crystal & symmetry & case & theory & remark & result \\
\hline
Y$_3$Sc$_3$C$_2$ & C2/m & ordered C2/m structure with 50% unlike-atom pairs & LDA & doubtful: it includes the strain energy of another functional's geometry & formation energy from the elements -0.20 eV per atom \\
CaPt$_2$GaSn & P4/nmm & - & PBEsol & - & density of electronic states g(E) within roughly 0.2 eV on either side of the Fermi level 0.551 states/eV per atom \\